DFT results

We ran PET-OMat-S (machine-learned potential) on CuAgSn<sub>6</sub> (R-3, rhombohedral) and found that its C<sub>44</sub> is 6.12 GPa, its Poisson's ratio (Hill) is 0.453, its longitudinal sound velocity v<sub>l</sub> (polycrystalline) is 2.578 km/s, its polycrystalline transverse sound velocity is 0.753 km/s and its elastic Debye temperature θ<sub>D</sub> is 86.85 K.